crystal & system & theory & remark & result \\
\hline
the reaction HCOOH* → COOH* + H* on Ru(10-15) precovered with 1.2 dmbd per nm² & 1.69 nm² cell, dmbd: 2,3-dimethylbutadiene & r²SCAN+rVV10//rev-vdW-DF2 & the same calculation in rev-vdW-DF2 missed its lab check on clean surfaces' barriers; an adsorbed state may be short-lived & reaction barrier measured from the adsorbed reactant 0.57 eV \\
hydrogen transfer to the surface (SiHCl3* → SiCl3* + H*) on Si-terminated CoSi2(111) with an initial Si adatom density of 16.1 nm⁻² & lateral cell area: 1.12 nm² & optB88-vdW//rev-vdW-DF2 & the same calculation in rev-vdW-DF2 missed its lab check on clean surfaces' barriers & reaction barrier measured from the adsorbed reactant 0.69 eV; apparent activation barrier, referenced to the gas-phase reactant 0.23 eV; E_TS(covered) − E_TS(clean), both relative to the gas phase 0.03 eV \\
H abstraction from CH3CH(CH3)OH* forming CH3CH(CH3)O* and H* on Rh(111) functionalized with 1.9 acac per nm² & 1.57 nm² cell, acac: acetylacetonate & r²SCAN+rVV10//rev-vdW-DF2 & the same calculation in rev-vdW-DF2 missed its lab check on clean surfaces' barriers; the barrier may be too high, as the path starts above the reactants' lowest state; the slab's lower magnetic state isn't used & reaction barrier measured from the adsorbed reactant 1.18 eV \\
reaction Mo(CH2CHCH2)Cp(CO)2* → Mo(cyclo[CCHCHCHCH])(CH2CHCH2)(CO)2* + H* on Mo(110) precovered with 9.1 NH per nm² & lateral cell area: 1.75 nm² & r²SCAN+rVV10//rev-vdW-DF2 & the same calculation in rev-vdW-DF2 missed its lab check on clean surfaces' barriers; the layer has a lower arrangement that the search missed; the barrier may be too high, as the path starts above the reactants' lowest state; the layer rearranges into a higher form than its reference, and a lower one may exist & reaction barrier measured from the adsorbed reactant 2.61 eV; apparent activation barrier, referenced to the gas-phase reactant -0.98 eV; E_TS(covered) − E_TS(clean), both relative to the gas phase 3.67 eV \\
the reaction Al(N(CH3)2)3* → Al(N(CH3)2)2* + N(CH3)2* on Al-terminated RuAl(100) precovered with 1.9 acac per nm² & 1.61 nm² cell, acac: acetylacetonate & rev-vdW-DF2 & this method missed its lab check on clean surfaces' barriers; the barrier may be far too high, as the path may not begin at the reactant's lowest pose; the layer rearranges into a higher form than its reference, and a lower one may exist & reaction barrier measured from the adsorbed reactant 1.14 eV; apparent activation barrier, referenced to the gas-phase reactant -1.81 eV; E_TS(covered) − E_TS(clean), both relative to the gas phase 0.35 eV \\
reaction Al(C2H5)3* → Al(C2H5)2* + C2H5* on Al-terminated θ-CuAl2(001) precovered with 2.2 Me-amd per nm² & 1.83 nm² cell, Me-amd: N,N'-dimethylacetamidinate & r²SCAN+rVV10//rev-vdW-DF2 & the same calculation in rev-vdW-DF2 missed its lab check on clean surfaces' barriers; the surface itself rearranges; the layer has a lower arrangement that the search missed; the barrier may be too high, as the path starts above the reactants' lowest state; the saddle has no imaginary mode on a rigid slab; the layer rearranges into a higher form than its reference, and a lower one may exist & reaction barrier measured from the adsorbed reactant 0.35 eV \\
surface step N(CH3)2* → CH3NCH2* + H* on the Si-terminated (011) facet of MnP-structured RhSi (axis convention b < a < c) at 12.6 Si/nm² precoverage & lateral cell area: 1.58 nm² & RPBE//rev-vdW-DF2 & the surface itself rearranges; the search may have missed a lower arrangement of the layer; the barrier may be too low, as DFT didn't follow the whole path & reaction barrier measured from the adsorbed reactant 0.83 eV; reverse E_a relative to isolated adsorbed products 0.83 eV; E_TS(covered) − E_TS(clean), both relative to the gas phase 0.29 eV \\
the reaction N2H4* → NH2NH* + H* on Ir(211) precovered with 1.6 hfac per nm² & 1.82 nm² cell, hfac: hexafluoroacetylacetonate & optB88-vdW//rev-vdW-DF2 & the same calculation in rev-vdW-DF2 missed its lab check on clean surfaces' barriers & reaction barrier measured from the adsorbed reactant 1.07 eV; reverse E_a relative to isolated adsorbed products 1.03 eV \\
reaction Ni(tmeda)Cl2* → NiCl2* + tmeda* on Ni/Si-terminated NiSi(111) precovered with 7.8 Ni per nm² & 1.54 nm² cell, tmeda: tetramethylethylenediamine & r²SCAN+rVV10//rev-vdW-DF2 & the same calculation in rev-vdW-DF2 missed its lab check on clean surfaces' barriers; an adsorbed state may be short-lived; it may split as it lands; the path may rise further; only an estimate, as no saddle converged; may be bound too weakly, as this method favours another spin & reaction barrier measured from the adsorbed reactant 0.34 eV \\
elementary step SiCl2CH3(ad) → CH3(ad) + SiCl2(ad) on HfSi(210) terminated by Si atoms (axis order b < c < a) & - & optB88-vdW//rev-vdW-DF2 & the same calculation in rev-vdW-DF2 missed its lab check & reaction barrier measured from the adsorbed reactant 1.35 eV \\
HI(ad) → H(ad) + I(ad) on the Al-terminated D0₂₃ ZrAl3(110) slab & - & r²SCAN+rVV10//rev-vdW-DF2 & the same calculation in rev-vdW-DF2 missed its lab check & reaction barrier measured from the adsorbed reactant 0.00 eV; apparent activation barrier, referenced to the gas-phase reactant -0.35 eV \\
reaction Ni(CH2CHCH2)(Cp)* → Ni(CH2CHCH2)* + (Cp)* on Al/Ni-terminated NiAl(110) precovered with 3.0 (Cp) per nm² & lateral cell area: 1.64 nm² & optB88-vdW//rev-vdW-DF2 & the same calculation in rev-vdW-DF2 missed its lab check on clean surfaces' barriers; the barrier may be too high, as the path starts above the reactants' lowest state; DFT didn't follow the whole path & reaction barrier measured from the adsorbed reactant 2.19 eV; apparent activation barrier, referenced to the gas-phase reactant 1.47 eV \\
reaction Hf(CH3O)(MeCp)2N* → Hf(MeCp)2N* + CH3O* on Hf/N-terminated HfN(100) & - & rev-vdW-DF2 & this method missed its lab check & reaction barrier measured from the adsorbed reactant 1.25 eV \\
SiHBr2* → SiHBr* + Br* on the Si-terminated Mo5Si3(110) surface & - & RPBE//rev-vdW-DF2 & - & reaction barrier measured from the adsorbed reactant 0.86 eV \\
reaction CoCp2* → Co(cyclo[CCHCHCHCH])(Cp)* + H* on Co/Si-terminated CoSi(100) precovered with 14.1 Si per nm² & lateral cell area: 1.56 nm² & RPBE//rev-vdW-DF2 & - & reaction barrier measured from the adsorbed reactant 0.98 eV; apparent activation barrier, referenced to the gas-phase reactant 0.59 eV; E_TS(covered) − E_TS(clean), both relative to the gas phase 0.48 eV \\
Al(CH3)3I* → Al(CH3)3* + I* step on a η2-CuAl(001) slab with Al/Cu termination, Miller indices referred to axes b < c < a & - & r²SCAN+rVV10//rev-vdW-DF2 & the same calculation in rev-vdW-DF2 missed its lab check; only an estimate, as no saddle converged & reaction barrier measured from the adsorbed reactant 0.48 eV \\
MoCl5* → MoCl4* + Cl* on Mo3Si(110), Si-terminated, 5.9 CH3 nm⁻² precoverage & lateral cell area: 1.35 nm² & optB88-vdW//rev-vdW-DF2 & the same calculation in rev-vdW-DF2 missed its lab check on clean surfaces' barriers; the layer rearranges into a higher form than its reference, and a lower one may exist & reaction barrier measured from the adsorbed reactant 0.49 eV; apparent activation barrier, referenced to the gas-phase reactant -1.84 eV; E_TS(covered) − E_TS(clean), both relative to the gas phase 1.66 eV \\
F-transfer step from adsorbed CF4 to the Co(0001) surface, CF4* → CF3* + F* & - & RPBE//rev-vdW-DF2 & - & reaction barrier measured from the adsorbed reactant 1.71 eV; apparent activation barrier, referenced to the gas-phase reactant 1.76 eV \\
reaction tmeda* → CH3N(CH3)CH2CH2* + N(CH3)2* on Al-terminated Ni2Al3(10-11) & tmeda: tetramethylethylenediamine & optB88-vdW//rev-vdW-DF2 & the same calculation in rev-vdW-DF2 missed its lab check & reaction barrier measured from the adsorbed reactant 1.04 eV; apparent activation barrier, referenced to the gas-phase reactant -0.68 eV \\
the reaction TiF2* → TiF* + F* on Al-terminated Al3Ti(110) precovered with 10.7 C per nm² & 1.4 nm² cell & RPBE//rev-vdW-DF2 & the surface itself rearranges; the layer rearranges into a lower form than its reference; an adsorbed state may be short-lived; the layer has a lower arrangement that the search missed; the saddle has no imaginary mode on a rigid slab; counts from the reactant's rearranged layer; the top may be too high, as its layer is in a higher form than the reactant's; may include a further rebuilding of the surface; the saddle is mainly another motion than the bond's breaking & reaction barrier measured from the adsorbed reactant 0.37 eV \\
decomposition of ZrI* to Zr* and I* on Si-terminated ZrSi2(021) (c < a < b) & - & r²SCAN+rVV10//rev-vdW-DF2 & the same calculation in rev-vdW-DF2 missed its lab check & reaction barrier measured from the adsorbed reactant 1.22 eV \\
HCl* → Cl* + H* bond scission on Si-terminated IrSi (011), axes labelled b < a < c, pre-covered with 10.2 P nm⁻² & lateral cell area: 1.57 nm² & RPBE//rev-vdW-DF2 & the surface itself rearranges & reaction barrier measured from the adsorbed reactant 0.71 eV; apparent activation barrier, referenced to the gas-phase reactant 0.76 eV; E_TS(covered) − E_TS(clean), both relative to the gas phase 0.54 eV \\